Calculated properties

r2SCAN meta-GGA predicts that ordered Na0.5Li0.5TlF4 [No. 10] has a hole effective mass along the b axis of 2.4 mₑ, a hole effective mass along [001] of 2.5 mₑ and a hole effective mass perpendicular to the bc plane of 36 mₑ. r²SCAN+rVV10 predicts that C4H16N10O6S [No. 2] has a hole effective mass at 4° from the b axis of 1.9 mₑ and a hole effective mass mh* at 10° from the (100) normal of 4.3 mₑ. r2SCAN meta-GGA predicts that SrMgH4 [No. 36] has an a-axis hole effective mass of 0.86 mₑ, a hole effective mass along the b axis of 0.90 mₑ and a hole effective mass along [001] of 0.96 mₑ. r2SCAN meta-GGA gives Ca5Ge2As6 [Pbam] a hole effective mass along [001] of 0.16 mₑ, a hole effective mass along the b axis of 1.6 mₑ and an a-axis hole effective mass of 3.8 mₑ. r²SCAN+rVV10 gives SrAg2GeS4 [Pmn21] a hole effective mass along the b axis of 0.45 mₑ, an a-axis hole effective mass of 1.8 mₑ and a hole effective mass along [001] of 2.2 mₑ. r2SCAN meta-GGA predicts that Li4SrSb2 [No. 166] has a hole effective mass in the ab plane of 0.33 mₑ and a hole effective mass along [001] of 1.4 mₑ. r2SCAN meta-GGA gives SrSnTeO6 [No. 163] a hole effective mass in the ab plane of 8.3 mₑ and a hole effective mass along [001] of 3.9 mₑ. r²SCAN+rVV10 predicts that Fr2(OH)Br [P21/m] has a hole effective mass along the b axis of 2.2 mₑ and a hole effective mass along [001] of 4.4 mₑ. r2SCAN meta-GGA predicts that Cs3RbOs2O8 [P-3m1] has a hole effective mass in the ab plane of 22 mₑ. r²SCAN+rVV10 predicts that C7H16N2O4 [No. 4] has an a-axis hole effective mass of 1.7 mₑ and a hole effective mass along the b axis of 11 mₑ. r²SCAN+rVV10 predicts that PbN2Br2 [No. 12] has an a-axis hole effective mass of 1.8 mₑ and a hole effective mass along the b axis of 2.5 mₑ. r2SCAN meta-GGA gives YHS [P-6m2] a hole effective mass in the ab plane of 0.20 mₑ and a hole effective mass along [001] of 1.1 mₑ.